DFT results

## BiSbS3 (Pnma)
MACE-MPA-0 (machine-learned potential) results
formation energy: -0.3 eV per atom

## GeSSe (P3m1)
optB88-vdW results
remark: without LO-TO splitting
highest zone-center phonon frequency: 332 cm⁻¹